Simulation summary

| formula | symmetry | system | functional | remark | result |
|---|---|---|---|---|---|
| amorphous InGaZnO4 with 6.9 OH per nm² | - | band of the bend of OH bonded to Ga (the higher in wavenumber of 2 such; one mode per cell) at the reacting site after the step O-GaMe2* + H2O → O-GaMe(OH)* + CH4 (earlier: GaMe3 binds at O-H and loses Me as CH4), 1.2 nm² cell | r2SCAN+rVV10 | not checked against measurements; one small patch, and a learned potential made the glass; the product may have lower forms | infrared intensity (per cell, field normal to the surface) 0.2 km/mol |
| the reaction SiCl2* → SiCl* + Cl* on Mo/Si-terminated tetragonal MoSi2(110) | - | - | harmonic transition-state theory on optB88-vdW//rev-vdW-DF2 | the same calculation in rev-vdW-DF2 missed its lab check on barriers | log10 of the forward rate constant in s⁻¹ (200 °C) 11.5; log10 of the forward rate constant in s⁻¹ (300 °C) 11.7; log10 of the forward rate constant in s⁻¹ (400 °C) 11.9; log10 of the backward rate constant in s⁻¹ (300 °C, per site at unit coverages) 8.3; log10 of the reaction probability per collision from the gas (300 °C) 0.0 |
| hexagonal NbSi2 (niobium disilicide) | P6222 | point defect Ta_i | optB86b-vdW on r2SCAN geometries | not checked against measurements; it pushes an atom of Nb off its site | solution energy (against bulk Ta) 4.61 eV |
| Co(CH2CHCH2)(CO)3 + HN(CH3)2 → Co(N(CH3)2)(CO)3 + CH3CHCH2 (protonolysis, gas phase) | - | - | ωB97M-V//ωB97X-D3(BJ) | - | Eckart tunneling factor at the highest transition state (100 °C, triplet path) 6.8; Eckart tunneling factor at the highest transition state (200 °C, triplet path) 2.9; Eckart tunneling factor at the highest transition state (300 °C, triplet path) 2; Eckart tunneling factor at the highest transition state (400 °C, triplet path) 1.6 |